First-principles data

(110)-oriented 180° domain wall in tetragonal BaTiO₃, equibiaxial strain of -2% transverse to the polar axis by LDA on r2SCAN+rVV10 geometries (remark: not checked against measurements; may not be converged with the cell's length) => domain-wall motion barrier per unit wall area 78.1 mJ/m²